amorphous HfO2 with 6.7 OH groups/nm², surface Hf atom (bonded to 6 O, and to N of the adsorbate; 3.1 Å below the adsorbate-free surface's top heavy atom) beside the adsorbed product of the step O-H* + O-Hf(NMe2)3* → (O)2Hf(NMe2)2* + HNMe2 (earlier: Hf(NMe2)4 binds at O-H and loses NMe2 as HNMe2), surface coverage 0.84 nm⁻²
functional: HSE06 ΔSCF on r2SCAN+rVV10 geometries
remark: its lab check passed, but had no case like this; one small patch, and a learned potential made the glass; its calibration, in a metal, may not carry over; the product may have lower forms; less sure for a transition metal in a compound
core-level Hf 4f7/2 binding energy (from the vacuum level of the adsorbate-free surface, calibrated to one measured line): 20.65 eV